DFT results

C₂₄H₄₀CoN₂Si₂ in P1̄ was studied in HSE06 hybrid DFT, where its calculated smallest direct gap equals 2.32 eV.
Within HSE06 hybrid DFT, RbHg3Cl7 in C2/m is found to have a calculated bandgap of 3.47 eV.
the Ti-V-Cr compound TiV₄Cr in P4/mmm was studied in r2SCAN meta-GGA, where its unscreened free-electron (Drude) plasma energy equals 3.76 eV, its lowest bare plasma energy over all polarisations equals 2.72 eV, its lowest plasmon frequency equals 9.84 eV, its opaque-surface solar absorptance α_sol equals 41 %, its luminous transmittance T_lum for a 10 nm thin film equals 19 % and its hyperbolic window width equals 0.00 eV.
Within r2SCAN meta-GGA, Rh4SnSb in Cmcm is found to have an Im ε_inter at ħω = 3 eV of 13 and an Im ε_inter at ħω = 5 eV of 7.7.